At the r2SCAN+rVV10 level, a Se vacancy near the interface of amorphous HfO2 on monolayer WSe2 (monolayer WSe<sub>2</sub> side of interface 2, 1.6 Å in, site with 3 W neighbours) (remark: one site in one model; one charge is only metastable; the same calculation in HSE06 missed its lab check) shows a trap level E<sub>t</sub>(-1/-2) measured from E<sub>V</sub> of the WSe<sub>2</sub> monolayer of 1.51 eV.